Crystal & Case & Method & Remark & Arrhenius parameter Ea for the rate constant from the adsorbed state at 250 °C [eV] & Base-10 logarithm of the unimolecular rate constant from the adsorbed state in s⁻¹ at 250 °C & log10 of the back-reaction rate constant in s⁻¹ at 250 °C & log10 of the reaction probability at 250 °C \\
\hline
model SiOCH: methylated a-SiO2, 2.8 Si-CH3 nm⁻², 1.4 OH nm⁻² & reaction OH* + CF3COOH → O2CCF3* + H2O, surface cell area 1.45 nm², p = 10 Pa & transition-state theory on HSE06-D3(BJ)//r2SCAN+rVV10 & r2SCAN+rVV10 missed its lab check on sticking probabilities; one patch of a glass that a learned potential made; the slab may have a lower form & 1.11 & 1.6 & 4.8 & -9.2 \\